DFT results

| Crystal | Space group | System | Method | Remark | Electron effective mass [m₀] |
|---|---|---|---|---|---|
| C<sub>9</sub>H<sub>4</sub>ClN<sub>3</sub>S<sub>2</sub> | P2<sub>1</sub>/c | - | rVV10 | - | 5.12 |
| CaO<sub>4</sub>SrTi | Cmcm | - | PBEsol | doubtful | 0.58 |
| Mg<sub>2</sub>Se<sub>4</sub>TeZn<sub>3</sub> | Imm2 | - | r2SCAN | - | 0.16 |
| C<sub>6</sub>H<sub>8</sub>Br<sub>4</sub>Hg<sub>2</sub>N<sub>2</sub> | P-1 | - | HSE06+D3(BJ) | - | 1.28 |
| K<sub>2</sub>PdS<sub>2</sub> | Cmc2<sub>1</sub> | - | vdW-DF3-opt1 | - | 0.74 |
| HgLi<sub>2</sub>Se<sub>3</sub>SiTe | Cm | - | r2SCAN | - | 0.18 |
| AlInSeTe<sub>3</sub>Zn | P1 | - | r2SCAN | - | 0.39 |
| BePbS<sub>4</sub>Zn<sub>2</sub> | P3m1 | cell parameters taken from PbBeZn<sub>2</sub>Se<sub>4</sub> | r2SCAN | - | 1.14 |